{"compound": "Rb4Na2PAs", "space_group": "P-6m2", "method": "HSE06 hybrid DFT", "lowest optical phonon at the zone centre (negative if imaginary) [cm⁻¹]": 47.27}
{"compound": "monoclinic Pb2Si3", "space_group": "C2/m", "method": "DFT-LDA", "density of states within about 0.2 eV of the Fermi level [states/eV per atom]": 0.087}
{"compound": "tetragonal MgCdS2", "space_group": "P-4m2", "method": "LAK", "energy of formation [eV/atom]": -1.32}
{"compound": "tetragonal Rh4Cu", "space_group": "I4/m", "method": "LAK", "computed band gap [eV]": 0.00}
{"compound": "rhombohedral ZnB2SiO6", "space_group": "R-3", "method": "optB86b-vdW", "volume [Å³/atom]": 8.4}
{"compound": "trigonal Na3ClBr2", "space_group": "P-3m1", "system": "at p = 0.5 GPa", "method": "r2SCAN meta-GGA", "lowest optical phonon at the zone centre (negative if imaginary) [cm⁻¹]": 67.06, "mean electronic relative permittivity": 2.645, "long-wavelength refractive index (mean over directions)": 1.626, "birefringence (extraordinary less ordinary index)": -0.004}
{"compound": "trigonal Zr3S2Se4", "space_group": "P3m1", "method": "r2SCAN+rVV10", "density [g/cm³]": 4.886, "mean distance to the nearest neighbour [Å]": 2.635, "lattice constant a [Å]": 3.750, "lattice constant c [Å]": 18.24, "mean distance from the Zr site to its 6 nearest neighbours [Å]": 2.650}
{"compound": "BeCdSi2Bi4", "space_group": "I-4", "method": "r2SCAN+SOC", "computed band gap [eV]": 0.00}
{"compound": "tetragonal ScInAl2N4", "space_group": "P-4m2", "system": "at p = 7.5 GPa", "method": "DD-r2SCANH", "computed band gap [eV]": 3.75}
{"compound": "rhombohedral AlSiSe", "space_group": "R-3m", "method": "rVV10", "volume [Å³/atom]": 24.1}
{"compound": "rhombohedral La4Mg3Ga", "space_group": "R-3m", "method": "DFT (PBEsol)", "remark": "without LO-TO splitting", "top optical phonon [cm-1]": 209}
{"compound": "tetragonal DyCoSi3", "space_group": "I4mm", "system": "in the unit cell of DyIrSi3", "method": "r2SCAN meta-GGA", "density of states within about 0.2 eV of the Fermi level [states/eV per atom]": 0.972, "spin polarisation near the Fermi level [%]": -69.39, "largest spin moment on one atom [μB]": 4.657}